crystal, method, result
orthorhombic Al4CO4(110)/rhombohedral InSe(0001) interface, r2SCAN+rVV10 with HSE06 band edges, valence-band offset (Al4CO4 minus InSe) -1.35 eV; conduction-band offset (Al4CO4 minus InSe) 2.74 eV
R-3m B(11-20) on Fd-3m Ge(110), r2SCAN+rVV10 with HSE06 band edges, valence-band offset (B minus Ge) -0.0480 eV; conduction-band offset (B minus Ge) 1.33 eV